Computed values

We ran PET-MAD-S 1.6 (machine-learned potential) on Y<sub>4</sub>N<sub>2</sub>STe<sub>2</sub> (C2/m, monoclinic) (remark: without LO-TO splitting) and found that its highest optical phonon frequency at Γ is 638 cm^-1.
When Nb<sub>2</sub>VSi<sub>2</sub> (P4/mbm, tetragonal) is calculated with DFT-PBEsol (remark: without LO-TO splitting), the highest optical phonon frequency at Γ is 493 cm^-1.
We ran PET-OMat-S (machine-learned potential) on Ta<sub>2</sub>NbRu<sub>2</sub>Cu (P4mm, tetragonal) (remark: doubtful: it relaxed to a cell whose proportions differ from the given one's by over 8%; without LO-TO splitting) and found that its highest optical phonon frequency at Γ is 198 cm^-1.
When La<sub>4</sub>Sn<sub>2</sub>O (I4/mmm, tetragonal) is calculated with DFT-PBEsol (remark: without LO-TO splitting), the highest optical phonon frequency at Γ is 364 cm^-1.
We ran SevenNet-0 (machine-learned potential) on Sc<sub>5</sub>RhPd<sub>4</sub> (P4/mmm, tetragonal) (remark: without LO-TO splitting) and found that its highest optical phonon frequency at Γ is 195 cm^-1.
We ran SevenNet-l3i5 (machine-learned potential) on PbCuF4 (C2/m) (remark: without LO-TO splitting) and found that its highest optical phonon frequency at Γ is 427 cm^-1.
When W<sub>2</sub>Al (P-3m1, trigonal) is calculated with SevenNet-l3i5 (machine-learned potential) (remark: without LO-TO splitting), the highest optical phonon frequency at Γ is 286 cm^-1.
We ran PET-OMat-S (machine-learned potential) on Y<sub>2</sub>ZrN<sub>3</sub> (P-3m1, trigonal) (remark: without LO-TO splitting) and found that its highest optical phonon frequency at Γ is 493 cm^-1.